Calculated properties

1. HCOOH* dissociation to HCO* + OH* on Ru(10-15) with 1.2 chd/nm² preadsorbed, 1.69 nm² cell, chd: 1,3-cyclohexadiene: RPBE//rev-vdW-DF2 (remark: any barrier to entering the layer is left out) energy of the activated complex relative to the reactant in the gas phase 0.08 eV